Computed values

When triclinic PbGeSeS3 (P1, No. 1) is calculated with optB86b-vdW, the calculated smallest direct gap is 0.680 eV.

When orthorhombic GeSi2O6 (C222, No. 21) is calculated with HSE06@PBE, the calculated electronic band gap is 6.41 eV.

When orthorhombic Li2S3 (lithium trisulfide) (Cmc21, No. 36) is calculated with DFT-r2SCAN (remark: doubtful), the b-axis lattice constant is 7.877 angstrom.

When rhombohedral ZrSiS4 (R-3m, No. 166) is calculated with PET-OMat-S (machine-learned potential), the atomic volume is 18.1 A^3/atom.

We ran revPBE on cubic Mo-Ru-Al compound MoRu2Al (Fm-3m, No. 225) and found that its electronic DOS in a window of about ±0.2 eV centered on the Fermi energy is 0.986 states/eV per atom and its average band velocity magnitude at EF is 2.319 10⁵ m/s.

When tetragonal cadmium chromium oxide Cd2CrO4 (I4/mmm, No. 139) (under 5 GPa pressure) is calculated with DFT-PBE, the change in cell volume is -2.977 %.

When orthorhombic cadmium cobalt fluoride CdCoF4 (Cmmm, No. 65) (ferromagnetic (001) sheets with alternating magnetization) is calculated with DFT-PBEsol, the largest local magnetic moment (spin contribution) is 2.525 μB and the energy relative to the ferromagnetically initialized state is -9.44 meV per Co atom.

When B3 zinc oxide ((111) in-plane biaxial strain of +1.5%) is calculated with DFT-HSE06, the calculated smallest direct gap is 2.149 eV. Experiment gives unstrained ZnO (zinc blende, F-43m) a band gap of 3.27 eV.

We ran TPSS on rhombohedral lithium tantalum niobium oxide Li2TaNbO6 (R3, No. 146) and found that its calculated smallest direct gap is 3.669 eV.

We ran DFT-HSE06 on a 2D slab of tungsten molybdenum oxide WMoO6 and found that its calculated electronic band gap is 2.46 eV.

When cubic barium zinc osmium oxide Ba2ZnOsO6 (Fm-3m, No. 225) is calculated with DFT-r2SCAN, the atomic volume is 13.3 A^3/atom.

We ran PET-MAD-S 1.6 (machine-learned potential) on rhombohedral SnGeSi8C10 (R3m, No. 160) and found that its single-crystal elastic constant C44 is 133.0 GPa.